[DFT-PBEsol] the Σ53 (6-41)[11-2] symmetric tilt grain boundary in bcc W (remark: the same calculation in r2SCAN missed its lab check): grain boundary energy = 2.756 J/m²
[DFT (r2SCAN)] Σ11 (441)/(-2-25)[1-10] asymmetric tilt grain boundary in bcc Mo (remark: this method missed its lab check): grain boundary energy = 2.193 J/m², excess volume per area = 0.26 Å
[DFT (r2SCAN)] asymmetric 27.8° grain boundary (2 -8 7)/(-10 4 1) (Σ13) in L12 Al3Li (remark: not checked against measurements; sensitive to the k-points): grain boundary energy = 0.56 J/m²
[DFT (r2SCAN)] 60° asymmetrical (-3 3 -4)//(0 3 -1) grain boundary of CuAl2 (θ phase) (remark: not checked against measurements; sensitive to the k-points): grain boundary energy = 0.3 J/m²
[DFT (r2SCAN)] the (11-27)[1-100] symmetric tilt grain boundary in hcp Re (remark: this method missed its lab check; may depend on the cell's size): grain boundary energy = 1.636 J/m², excess volume per area = 0.22 Å
[DFT (r2SCAN)] Σ11 (332)[1-10] symmetric tilt grain boundary in bcc Nb (remark: this method missed its lab check): grain boundary energy = 1.083 J/m², excess volume per area = 0.05 Å
[DFT (r2SCAN)] hcp Ru twin boundary with twin plane (32-52) (remark: this method missed its lab check): grain boundary energy = 2.035 J/m², excess volume per area = 0.29 Å
[DFT-PBEsol] Σ21[-111](541) symmetrical tilt grain boundary in face-centered cubic copper (remark: the same calculation in r2SCAN missed its lab check): grain boundary energy = 0.896 J/m²
[hybrid DFT (HSE06)] (211) twin boundary in rutile SnO2 (remark: not checked against measurements): grain boundary energy = 0.995 J/m²
[DFT (r2SCAN)] boundary in a bicrystal of WC-type MoP twinned on (0001) (remark: not checked against measurements): grain boundary energy = 0.168 J/m², excess volume per area = 0.00 Å
[RPBE] the Σ15 (5-12)[11-2] symmetric tilt grain boundary in fcc Ir (remark: the same calculation in r2SCAN missed its lab check): grain boundary energy = 1.696 J/m²
[DFT-PBEsol] Σ13 (320)[001] symmetric tilt grain boundary in rock-salt MgO (remark: not checked against measurements): grain boundary energy = 1.697 J/m²
[DFT-PBEsol] the (214) twin boundary in C11b MoSi2 (remark: not checked against measurements): grain boundary energy = 2.091 J/m²
[DFT-PBEsol] Σ7 (0001) twist grain boundary in hcp Zr (remark: the same calculation in r2SCAN missed its lab check): grain boundary energy = 0.289 J/m²
[RPBE] asymmetric 48.2° grain boundary (5 -7 1)/(-1 -1 1) (Σ15) in CsCl-type RuAl (remark: not checked against measurements): grain boundary energy = 1.54 J/m²
[DFT (r2SCAN)] the (221)[1-10] symmetric tilt grain boundary in C11b WSi2 (remark: not checked against measurements): grain boundary energy = 1.883 J/m², excess volume per area = 0.21 Å
[DFT-PBEsol] Σ13 (111) twist grain boundary in fcc Rh (remark: the same calculation in r2SCAN missed its lab check): grain boundary energy = 0.728 J/m²
[DFT (r2SCAN)] (30-34) twin in TaN (WC prototype) (remark: not checked against measurements; a lower structure may exist): grain boundary energy = 2.618 J/m², excess volume per area = 0.38 Å
[DFT (r2SCAN)] Σ19 (532)[-111] symmetric tilt grain boundary in fcc Au (remark: this method missed its lab check): grain boundary energy = 0.369 J/m², excess volume per area = 0.30 Å
[DFT-PBEsol] Σ41 (540)[001] symmetric tilt grain boundary in fcc Al (remark: the same calculation in r2SCAN missed its lab check): grain boundary energy = 0.395 J/m²
[DFT (r2SCAN)] Σ3 (110)/(114)[1-10] asymmetric tilt grain boundary in rock-salt ZrN (remark: not checked against measurements): grain boundary energy = 1.294 J/m², excess volume per area = 0.55 Å
[DFT-PBEsol] Σ9 (221)[1-10] symmetric tilt grain boundary in rock-salt TaC (remark: not checked against measurements): grain boundary energy = 2.423 J/m²
[RPBE] the Σ77 (645)[11-2] symmetric tilt grain boundary in CsCl-type IrAl (remark: not checked against measurements): grain boundary energy = 1.466 J/m²
[DFT-PBEsol] the asymmetric 78.6° tilt grain boundary about [110], (0 0 1)/(-7 7 2) in CsCl-type NiAl (remark: not checked against measurements): grain boundary energy = 1.09 J/m²
[DFT-PBEsol] (121) twin in NiSi (MnP prototype) (remark: not checked against measurements): grain boundary energy = 1.003 J/m²
[DFT-PBEsol] asymmetric 73° grain boundary (-1 0 4)/(2 0 1) in D022 Al3Ti (remark: not checked against measurements): grain boundary energy = 1.13 J/m²
[DFT-PBEsol] (22-41)/(22-41) symmetric tilt interface with common [1-100] axis between two grains of hcp Ti (remark: the same calculation in r2SCAN missed its lab check; may depend on the cell's size): grain boundary energy = 0.586 J/m²
[DFT-PBEsol] 70° asymmetric boundary in hcp zinc where an (-1 -4 5 14) plane meets an (3 -2 -1 0) plane (remark: not checked against measurements; a lower structure may exist; may depend on the cell's size): grain boundary energy = 0.36 J/m²
[RPBE] asymmetric 52.2° grain boundary (3 -4 0)/(2 -11 10) (Σ75) in fcc Ag (remark: not checked against measurements; a lower structure may exist; sensitive to the k-points; may depend on the cell's size): grain boundary energy = 0.43 J/m²
[DFT (r2SCAN)] Σ29 (423)[11-2] symmetric tilt grain boundary in CsCl-type RhAl (remark: not checked against measurements): grain boundary energy = 1.609 J/m², excess volume per area = 0.40 Å
[hybrid DFT (HSE06)] [1-10](112) symmetrical tilt boundary in rutile-type TiO2 (remark: not checked against measurements; may depend on the cell's size): grain boundary energy = 0.812 J/m²
[RPBE] twin boundary on the (11-21) plane of WC-structure WC (remark: not checked against measurements): grain boundary energy = 2.520 J/m²